DFT results

Ti8O (P-3m1, trigonal) by r2SCAN meta-GGA -> D_calc 4.72 g/cc, E_compound − E_competing phases 65 meV/atom, energy of cohesion 5.10 eV/atom, density of states at the Fermi level 0.74 per eV per atom
Hf5Sb9 (P4/n, tetragonal) by r2SCAN meta-GGA -> D_calc 9.76 g/cc, E_compound − E_competing phases -6 meV/atom, energy of cohesion 4.41 eV/atom, density of states at the Fermi level 0.36 per eV per atom
BaCu4As2 (R-3m) by r2SCAN meta-GGA -> D_calc 7.18 g/cc, E_compound − E_competing phases 47 meV/atom, energy of cohesion 3.73 eV/atom, density of states at the Fermi level 0.22 per eV per atom
Rh16W7PO48 (Fmmm, orthorhombic), no spin by r2SCAN meta-GGA -> D_calc 8.11 g/cc, energy of cohesion 5.40 eV/atom, density of states at the Fermi level 0.223 per eV per atom
Sc2BiO (P4/nmm, tetragonal) by r2SCAN meta-GGA -> D_calc 6.97 g/cc, E_compound − E_competing phases 52 meV/atom, energy of cohesion 5.30 eV/atom, density of states at the Fermi level 0.46 per eV per atom
Li3TaO4 (P2/c, monoclinic) by r2SCAN+rVV10 -> D_calc 6.00 g/cc, E_compound − E_competing phases -29 meV/atom, energy of cohesion 5.82 eV/atom
LaRhBi2 (P4/nmm, tetragonal) by r2SCAN+rVV10 -> D_calc 10.34 g/cc, E_compound − E_competing phases 21 meV/atom, energy of cohesion 4.52 eV/atom, density of states at the Fermi level 0.57 per eV per atom
MgZn4Se5 (P3m1, trigonal) by r2SCAN+rVV10 -> D_calc 4.88 g/cc, E_compound − E_competing phases 18 meV/atom, energy of cohesion 3.14 eV/atom
Ca3MgS4 (P4/mmm, tetragonal) by r2SCAN+rVV10 -> D_calc 2.62 g/cc, E_compound − E_competing phases 42 meV/atom, energy of cohesion 4.84 eV/atom
Cu2SiTe2S (Cmc21, orthorhombic) by r2SCAN meta-GGA -> D_calc 5.37 g/cc, E_compound − E_competing phases 91 meV/atom, energy of cohesion 3.51 eV/atom
Cd4ZnSe5 (R3m) by r2SCAN meta-GGA -> D_calc 5.48 g/cc, E_compound − E_competing phases 18 meV/atom, energy of cohesion 2.60 eV/atom
Ba7CuRu16O48 (Cm, monoclinic) by r2SCAN+U -> D_calc 5.25 g/cc, E_compound − E_competing phases 30 meV/atom
Cu2ZnIn2S5 (I-42d, tetragonal) by r2SCAN+rVV10 -> D_calc 4.69 g/cc, E_compound − E_competing phases 3 meV/atom, energy of cohesion 3.76 eV/atom
Hf4CuN2 (P63/mmc) by r2SCAN meta-GGA -> D_calc 12.63 g/cc, E_compound − E_competing phases 122 meV/atom, energy of cohesion 6.67 eV/atom, density of states at the Fermi level 0.53 per eV per atom
ThSi2-type USi2 by r2SCAN meta-GGA -> D_calc 8.71 g/cc, E_compound − E_competing phases 11 meV/atom, energy of cohesion 5.35 eV/atom, density of states at the Fermi level 0.68 per eV per atom [measured: density 8.98 g/cm³ (α (θ), tetragonal)]
CdZnTeSe (R3m) by r2SCAN+rVV10 -> D_calc 5.65 g/cc, E_compound − E_competing phases 32 meV/atom, energy of cohesion 2.70 eV/atom
Ta5Te2 (I4/mmm, tetragonal) by rev-vdW-DF2 -> D_calc 13.03 g/cc, E_compound − E_competing phases 2 meV/atom, density of states at the Fermi level 0.69 per eV per atom
HoNiSb2 (P4/nmm, tetragonal) by DFT (PBEsol) -> D_calc 9.18 g/cc, E_compound − E_competing phases 15 meV/atom, density of states at the Fermi level 0.60 per eV per atom
Nb10C7 (C2/m) by DFT-LDA -> D_calc 7.91 g/cc, E_compound − E_competing phases 43 meV/atom, density of states at the Fermi level 0.36 per eV per atom
BaPb2O2Te (P21/m, monoclinic) by r2SCAN+rVV10 -> D_calc 7.51 g/cc, E_compound − E_competing phases -17 meV/atom, energy of cohesion 4.39 eV/atom
marcasite LiO2 (Pnnm, orthorhombic) by r2SCAN meta-GGA -> D_calc 2.41 g/cc, E_compound − E_competing phases 40 meV/atom, energy of cohesion 3.41 eV/atom
Ti32N33 (P-43m, cubic), no spin by r2SCAN meta-GGA -> D_calc 5.35 g/cc, energy of cohesion 6.58 eV/atom, density of states at the Fermi level 0.413 per eV per atom
CaNiGe (P4/nmm, tetragonal) by r2SCAN meta-GGA -> D_calc 4.98 g/cc, E_compound − E_competing phases 21 meV/atom, energy of cohesion 4.10 eV/atom, density of states at the Fermi level 0.70 per eV per atom
MgPdF6 (R-3, rhombohedral) by r2SCAN meta-GGA -> D_calc 4.24 g/cc, E_compound − E_competing phases -69 meV/atom, energy of cohesion 3.74 eV/atom [measured: density 4.21 g/cm³ (LiSbF6 type, X-ray)]